Calculated properties

BiO4P(001) surface (Cmcm), d_slab = 10.8 Å; WC; valence band maximum below the vacuum level 7.21 eV
Bi2O2S (I4/mmm), (101) surface, 11.1 Å film; DFT (PBEsol); valence band maximum below the vacuum level 4.87 eV
alpha-Al2O3(0001) surface (R-3c), d_slab = 4.4 Å; DFT (r2SCAN) (remark: doubtful: it includes the strain energy of another functional's geometry); surface energy σ 1.93 J m-2 [expt.: Al2O3 (R-3c): mean surface energy 1 J/m² (from equilibrium with liquid nickel, sessile drop)]
Hg2Mg2S3Se(11-20) surface (R3m), d_slab = 6.3 Å; DFT (r2SCAN); surface energy σ 0.44 J m-2
AlILiP(11-20) surface (R3m), d_slab = 6.3 Å; DFT (LDA) (remark: doubtful: the cells may differ in a second way, such as a distortion that only some of them made, so their differences needn't come from the stated change); EA 3.67 eV
Pb5S4Se (C2/m); DFT (LDA) (remark: doubtful: the gap is so narrow that the bands may be inverted); CBM effective mass 0.12 m_0
PtSb2(10-10) surface (P-3m1), d_slab = 6.9 Å; DFT (PBE); average DOS within approximately ±0.2 eV of the Fermi level 0.671 states/eV per atom
TiNbO4 (Pmn21); SevenNet-l3i5 (machine-learned potential); average volume per atom 11.5 A^3/atom
GeSSeSn(11-20) surface (R3m), d_slab = 6.0 Å; DFT (LDA) (remark: doubtful: it includes the strain energy of another functional's geometry); surface energy σ 0.57 J m-2
BaCdOSe (Pm); DFT (PBE); E_f -1.53 eV per atom
Al5Cu2Rh5Ti2 (P4mm); DFT (PBE) (remark: doubtful); maximum site-projected spin moment 0.310 μ_B
AlInP2(100) surface (P-4m2), d_slab = 10.0 Å; optB86b-vdW (remark: doubtful: it includes the strain energy of another functional's geometry); surface energy σ 0.92 J m-2
BaSnF4 (P4/nmm), sheet, 2 layers; PBE+D3(BJ); cleavage energy Ecl 0.27 J m-2
Ga5P4Sb (Cm); DFT (PBE); calculated energy gap 0.00 eV
Ge; WC; calculated energy gap 0.00 eV
InN3Sc2(001) surface (Immm), d_slab = 4.8 Å; DFT (LDA) (remark: doubtful: it includes the strain energy of another functional's geometry); surface energy σ 3.34 J m-2
Al6Co2Cu3Rh (Cmmm); PET-OMat-S (machine-learned potential); bulk modulus K 146 GPa
InGa2Al2Sb5 (R3m), (11-20) surface, 6.6 Å film; DFT (PBEsol); avg. NN distance rNN 2.669 Å; slab thickness between the outermost nuclei 5.216 Å; closest atom–atom distance 2.631 Å
O4SiSn(100) surface (I-4), d_slab = 8.0 Å; DFT (PBEsol); surface energy σ 0.39 J m-2
Mg2HgZnSe4 (Cm), (010) surface, 8.4 Å film; DFT (PBEsol); avg. NN distance rNN 2.477 Å; slab thickness between the outermost nuclei 6.999 Å; closest atom–atom distance 2.373 Å
Ge2NiZr(100) surface (Pmn2_1), d_slab = 3.9 Å; DFT (PBE); avg. NN distance rNN 2.513 Å; slab thickness between the outermost nuclei 2.938 Å; closest atom–atom distance 2.451 Å
PtNiSi2 (Pmn21), (100) surface, 5.2 Å film; PET-OMat-S (machine-learned potential); surface energy σ 1.47 J m-2
C2NbSi2Ti3 (Pmm2), Vac_Ti[0] (site 1 of 3), calculated in a cell of 32 atoms; DFT (PBEsol); mean outward displacement of first-shell atoms from the defect site 0.188 Å; largest displacement magnitude among host-lattice atoms 0.207 Å
S3SeW2 (Pm), isolated sheet, layer number N = 1; rev-vdW-DF2 (remark: doubtful); EA 3.47 eV
Al9Ir2(001) surface (P2_1/c), d_slab = 13.1 Å; DFT (PBE); avg. NN distance rNN 2.515 Å; slab thickness between the outermost nuclei 12.60 Å; closest atom–atom distance 2.430 Å
Sb2Se2Te, isolated sheet; PET-OMat-S+D3(BJ) (machine-learned potential); E_f -0.08 eV per atom
CaO(110) surface, d_slab = 13.3 Å; vdW-DF (remark: doubtful: it includes the strain energy of another functional's geometry); surface energy σ 1.73 J m-2 [expt.: CaO (Fm-3m): mean surface energy 1.31 J/m² (296 K, total surface energy, heat of solution)]
MoSi2C3 (P3m1); PET-MAD-S 1.6 (machine-learned potential); bulk modulus K 212 GPa
B2 AlNi(110) surface, d_slab = 10.1 Å; DFT (LDA); calculated energy gap 0.00 eV [expt.: bulk AlNi (CsCl structure, Pm-3m): band gap 0 eV (metallic, no gap)]
S2Se2VW (P3m1), Bi_W, site fraction 1/4; r2SCAN+D3(BJ); average DOS within approximately ±0.4 eV of the Fermi level 0.320 states/eV per atom; spin polarisation of the electronic states near the Fermi level 13.96 %; total spin moment per cell 5.367 μ_B; maximum site-projected spin moment 1.074 μ_B
AuCuSb (Pmm2); PBE+D3; average DOS within approximately ±0.4 eV of the Fermi level 0.335 states/eV per atom
GePt2Si (Cm); DFT (LDA); average DOS within approximately ±0.4 eV of the Fermi level 0.255 states/eV per atom